amorphous InGaZnO4 generated with a cooling rate of 270 K/ps, Zn atom (neighbours O at 1.90, 2.03 and 2.09 Å; H at 1.60 Å; nearest metal Zn at 2.60 Å; 1.6 Å from the defect) at an O vacancy holding one H (charge -1; as H on metal; the missing O was bonded to 1 In, 1 Ga and 2 Zn; nearest metals Zn at 1.8 Å, In at 2.0 Å, Ga at 2.2 Å, Zn at 2.3 Å and In at 3.4 Å) / HSE06 on r²SCAN geometries (remark: such values missed their lab check; a learned potential made the glass; it may ionize in a larger cell; metals trap two of the electrons, and in HSE06 such forms are almost never as stable as charge +1; includes a lasting rearrangement of the glass; the sign means little, as η is near 1) / QCC C_Q for Zn-67: -35.7 MHz / EFG asymmetry parameter η: 0.89